Simulation summary

Pd_Sn[0] in LaPdSn intermetallic (space group P31m, no. 157) (27-atom cell) was studied in DFT-HSE06, where its DOS near EF (about ±0.4 eV) equals 0.385 states/eV per atom.
Within HSEsol, Ti substituting for Zr in Hf2ZrNbN4 (space group P-6m2) (1 in 4) is found to have a DOS near EF (about ±0.4 eV) of 0.282 states/eV per atom.
Within SCAN, Zr2CoPt intermetallic (space group Pmc2_1, no. 26) is found to have a DOS near EF (about ±0.4 eV) of 0.747 states/eV per atom.
Within optB88-vdW, Cr3Co intermetallic (space group Pm-3n, no. 223) is found to have a DOS near EF (about ±0.4 eV) of 1.403 states/eV per atom, a spin polarization near the Fermi level of -2.21 % and a maximum spin magnetic moment on a single atom of 0.663 μ_B.
Within optB88-vdW, Ta_Zr (next to 3 C) in Zr3AlCN (space group P-3m1, no. 164) (1 in 18) is found to have a DOS near EF (about ±0.4 eV) of 0.389 states/eV per atom.
Within HSE12, zirconium titanium nitride (ZrTi2N3) (space group P-3m1, no. 164) is found to have a DOS near EF (about ±0.4 eV) of 0.285 states/eV per atom.
Fe5Co7 intermetallic (space group P3m1, no. 156) was studied in DFT-r2SCAN, where its DOS near EF (about ±0.4 eV) equals 0.944 states/eV per atom and its spin polarization near the Fermi level equals -72.27 %.
Within HSE12s, C_i[0] in Nb8Rh intermetallic (space group I4/mmm, no. 139) (27-atom cell) is found to have a DOS near EF (about ±0.4 eV) of 0.695 states/eV per atom.
Within HISS, Sr_Ca[0] in Sr2CaAu2 intermetallic (space group P4/mbm, no. 127) (40-atom cell) is found to have a DOS near EF (about ±0.4 eV) of 0.487 states/eV per atom.
Within DFT (LDA), Ni_Sn[0] in Ni7Sn intermetallic (space group Fm-3m, no. 225) (32-atom cell) is found to have a DOS near EF (about ±0.4 eV) of 1.582 states/eV per atom, a spin polarization near the Fermi level of -34.56 %, a cell spin magnetic moment of 10.23 μ_B and a maximum spin magnetic moment on a single atom of 0.480 μ_B.
V_Sc[0] in ScNiAl intermetallic (space group P31m, no. 157) (27-atom cell) was studied in r²SCAN+rVV10, where its DOS near EF (about ±0.4 eV) equals 0.647 states/eV per atom.
Pt_Cu[0] in PtAgCuAl9 intermetallic (space group P4mm, no. 99) (48-atom cell) was studied in DFT-HSE06, where its DOS near EF (about ±0.4 eV) equals 0.252 states/eV per atom.